K2ReI6 (potassium hexaiodorhenate) (space group No. 225) by SevenNet-l3i5 (machine-learned potential) -> formation enthalpy -0.8 eV per atom
ordered In0.4Al0.6As (space group No. 160) by LDA -> atomic volume 24 Å³ per atom